{"formula": "Cu2Zn2Ga", "sg": "C2/m", "xc": "r2SCAN", "Vzz(Cu) [×10²¹ V/m²]": -0.94, "EFG asymmetry parameter η at the Cu site": 0.68, "Cu quadrupolar coupling magnitude [MHz]": 4.99, "maximum copper nuclear quadrupole resonance (NQR) frequency [MHz]": 2.68, "Vzz(Zn) [×10²¹ V/m²]": 0.98, "EFG asymmetry parameter η at the Zn site": 0.53}
{"formula": "Gd3Ru4Ge13", "sg": "Pm-3n", "xc": "r2SCAN", "Ru local moment [μB]": -0.02}